Simulation summary

We ran DFT (PBE) on a 2D slab of VSe2 (in the unit cell of NbSe2) and found that its electron affinity χ is 5.31 eV.
When ordered Ga0.5Al0.5As (P3m1) is calculated with DFT-LDA, the calculated minimum direct band gap is 0.721 eV.
We ran SevenNet-l3i5 (machine-learned potential) on NaYOS (P3m1) (in the unit cell of YAgOS) (remark: without LO-TO splitting) and found that its highest Γ-point phonon frequency is 559 1/cm.
When AlGa2ScN4 (P4mm) is calculated with DFT (PBE), the atomic volume is 10.0 Å3/atom.
We ran DFT (PBEsol) on NbTi3Si8 (Pmm2) (+1% uniaxial strain along [100]) and found that its cell length a is 3.555 angstrom, its cell length b is 3.560 angstrom, its unit cell dimension c is 13.41 angstrom, its D_calc is 4.514 g/cm³, its mean nearest-neighbour distance is 2.501 angstrom and its distance from silicon to the closest atom in its first coordination shell is 2.398 angstrom.
When HfTi2SiO8 (P2/m) is calculated with SevenNet-l3i5 (machine-learned potential), the ΔHf is -2.98 eV atom⁻¹.
When rutile-type SiO2 is calculated with PW91, the ΔE relative to P3221 is 196.9 meV atom⁻¹.
We ran DFT-LDA on Sn4C3Ge (P3m1) (-0.75% uniaxial strain along [0001]) and found that its density of states within about 0.2 eV of the Fermi energy is 0.209 states/eV per atom.
We ran RPBE on MnCaO3 (I4/mcm) and found that its largest on-site spin moment is 2.483 μ_B. In the lab, MnCaO3 (perovskite, Pnma) shows an ordered moment of 2.6 μB (for Mn, neutron diffraction).
When RuZrSr2O6 (I4/m) (under biaxial strain of +1.2% in the (001) plane) is calculated with r2SCAN meta-GGA, the cell length a is 5.735 angstrom, the unit cell dimension c is 8.065 angstrom, the D_calc is 5.803 g/cm³, the mean nearest-neighbour distance is 2.133 angstrom, the distance from oxygen to the closest atom in its first coordination shell is 1.974 angstrom and the d_max from O to its first coordination shell is 2.092 angstrom.
When In4PAs3 (R3m) is calculated with PET-OMAD-S (machine-learned potential), the elastic stiffness constant C44 is 22.95 GPa.
We ran rVV10 on Sn6C5Ge (P3m1) and found that its ΔHf is 0.76 eV atom⁻¹.
When WTaS4 (P-6m2) (uniaxial ε_[11-20] = +1.6%, ε⊥ = 0) is calculated with PBE+D3(BJ), the density of states within about 0.2 eV of the Fermi energy is 0.391 states/eV per atom, the strain-induced change in total energy is 2.975 meV atom⁻¹ and the longitudinal stress in uniaxial tension (+) or compression (−) is 3.445 GPa.
When rutile HfO2 is calculated with TPSS, the calculated band gap is 4.05 eV. Experiment gives HfO2 (phase not stated) a band gap of 5.5 eV (bulk).
When Ni2Pt (Immm) ([100] axis strained uniaxially by -1%) is calculated with DFT (PBEsol), the cell length a is 2.605 angstrom, the cell length b is 3.582 angstrom, the unit cell dimension c is 7.744 angstrom, the D_calc is 14.36 g/cm³, the mean nearest-neighbour distance is 2.540 angstrom and the distance from platinum to the closest atom in its first coordination shell is 2.552 angstrom.
When ordered CsCl0.6Br0.4 (Cmmm) is calculated with MACE-MPA-0 (machine-learned potential), the lowest zone-center optical phonon frequency (negative if imaginary) is 18.55 1/cm.